Computed values

Within r2SCAN meta-GGA, cubic FrPaO3 in Fd-3m, cubic is found to have an E_form of -3.25 eV atom⁻¹.